| Compound | Symmetry | Case | Functional | Result |
|---|---|---|---|---|
| intermetallic IrRh2Ni2Al5 | P4/mmm, no. 123 | (110) slab, d_slab = 6.2 Å | r2SCAN meta-GGA | mean distance to the closest neighbouring atom 2.493 Å; slab thickness between the outermost nuclei 4.398 Å; minimum distance between any two atoms 2.397 Å |
| intermetallic ScTi3 | - | thin (001)-oriented layer, t_film ≈ 9 Å, surface ∥ parent {0001}_hex, Y replacing the outermost Sc | DFT (PBEsol) | mean distance to the closest neighbouring atom 2.741 Å; out-of-plane distance between the outermost atoms 8.348 Å; distance from a substituted site to the nearest host atom in the film 3.061 Å |